Formula & Symmetry & Case & Theory & Remark & Result \\
\hline
tetragonal BaIrPb & P4/nmm, #129 & P = 8 GPa & GGA-PBEsol & doubtful: two programs disagree under PBEsol & extinction coefficient at 193 nm 1.956 \\
orthorhombic SnZrO$_{3}$ & Amm2, #38 & - & r²SCAN & - & extinction coefficient at 193 nm 2.039 \\
monoclinic K$_{2}$Hf$_{2}$O$_{5}$ & C2/m, #12 & - & GGA-PBEsol & doubtful: two programs disagree under PBEsol & extinction coefficient at 193 nm 0.859 \\
Sc2MnTeO8 & Cmmm & no spin & r²SCAN & - & extinction coefficient at 193 nm 1.218 \\
SrVSbO6 & P1 & - & r²SCAN & doubtful: two programs disagree under PBEsol & extinction coefficient at 193 nm 1.089 \\
monoclinic ordered Tl$_{2}$Cd$_{0.5}$Hg$_{0.5}$S$_{2}$ & P2/m, #10 & - & GGA-PBEsol & - & extinction coefficient at 193 nm 1.817 \\
orthorhombic GeO$_{2}$ (germanium oxide) & Ama2, #40 & - & r²SCAN & doubtful: two programs disagree under PBEsol & extinction coefficient at 193 nm 0.533 \\
CuBSSe & Cc & - & GGA-PBEsol & - & extinction coefficient at 193 nm 1.831 \\
SrSbAsO6 & P-31c & - & GGA-PBEsol & - & extinction coefficient at 193 nm 0.219; polarization-averaged long-wavelength refractive index 1.878; optical birefringence (extraordinary minus ordinary) -0.190 \\
wolframite indium tantalate & P2/c, #13 & - & r²SCAN & doubtful: two programs disagree under PBEsol & extinction coefficient at 193 nm 1.457 \\
trigonal NaAlW$_{2}$O$_{8}$ (sodium aluminum tungstate) & P$\bar{3}$m1, #164 & - & r²SCAN & doubtful: two programs disagree under PBEsol & extinction coefficient at 193 nm 0.935 \\
hexagonal NaAs$_{4}$N$_{3}$O$_{6}$ & P6/mmm, #191 & - & rev-vdW-DF2 & - & extinction coefficient at 193 nm 1.494 \\
CaGeSe2 & Fd-3m & - & GGA-PBEsol & - & extinction coefficient at 193 nm 1.994 \\
AlRuO3 & Pm-3m & - & r²SCAN & doubtful: two programs disagree under PBEsol & extinction coefficient at 193 nm 1.771 \\
KNbO3 & Pm-3m & +3% uniaxial strain along [001] & HSE & doubtful: two programs disagree under PBEsol & extinction coefficient at 193 nm 1.429 \\
tetragonal Na$_{2}$CAs$_{2}$ & I4/mmm, #139 & - & GGA-PBEsol & - & extinction coefficient at 193 nm 1.483 \\
tetragonal ordered HfFeIrAl$_{0.5}$Ga$_{0.5}$ & P$\bar{4}$m2, #115 & - & GGA-PBEsol & doubtful: two programs disagree under PBEsol & extinction coefficient at 193 nm 2.465 \\
cubic MoCl$_{3}$ (molybdenum trichloride) & Pm$\bar{3}$m, #221 & P = 1 GPa & MS-PBEl & doubtful & extinction coefficient at 193 nm 1.392 \\
Rb2ZrClBr5 & I4mm & - & GGA-PBEsol & - & extinction coefficient at 193 nm 0.686; polarization-averaged long-wavelength refractive index 1.887; optical birefringence (extraordinary minus ordinary) -0.034 \\
tetragonal ordered Sr$_{0.5}$Ca$_{0.5}$MoO$_{4}$ & I$\bar{4}$, #82 & - & r²SCAN & doubtful: two programs disagree under PBEsol & extinction coefficient at 193 nm 0.641 \\
monoclinic Pd$_{2}$PtHg$_{2}$O$_{8}$ & C2/m, #12 & - & r²SCAN & doubtful: two programs disagree under PBEsol & extinction coefficient at 193 nm 1.541 \\
tetragonal K$_{2}$PbBr$_{6}$ & I4/m, #87 & - & GGA-PBEsol & - & extinction coefficient at 193 nm 1.174 \\
tetragonal Pb$_{3}$In$_{2}$O$_{6}$ & I4/mmm, #139 & - & GGA-PBEsol & - & extinction coefficient at 193 nm 1.970 \\
tetragonal LiCuBi$_{2}$O$_{2}$S$_{2}$ & P$\bar{4}$m2, #115 & - & rev-vdW-DF2 & - & extinction coefficient at 193 nm 2.121 \\
monoclinic SrGe$_{3}$Te$_{4}$ & Pm, #6 & - & GGA-PBEsol & - & extinction coefficient at 193 nm 2.011 \\
orthorhombic ordered Ga$_{0.5}$Al$_{0.5}$P$_{0.625}$As$_{0.375}$ & Pmm2, #25 & P = 8 GPa & mBJ & doubtful & extinction coefficient at 193 nm 2.938 \\
Mg2Hg3Se5 & I-4m2 & - & GGA-PBEsol & - & extinction coefficient at 193 nm 1.691 \\
Al8As7Sb & R3 & - & GGA-PBEsol & - & extinction coefficient at 193 nm 2.591 \\
monoclinic CsTaAs$_{2}$O$_{8}$ & C2/m, #12 & - & GGA-PBEsol & doubtful: two programs disagree under PBEsol & extinction coefficient at 193 nm 0.836 \\
hexagonal AgCN (silver cyanide) & P6mm, #183 & - & rev-vdW-DF2 & - & extinction coefficient at 193 nm 0.740 \\
orthorhombic ordered ZnSe$_{0.125}$Te$_{0.875}$ & Pmm2, #25 & [100], [001] shear strain component = +3.6% & r²SCAN & doubtful & extinction coefficient at 193 nm 2.305 \\
tetragonal CaRhAs & P4$_{2}$/mmc, #131 & - & TPSS & - & extinction coefficient at 193 nm 1.512 \\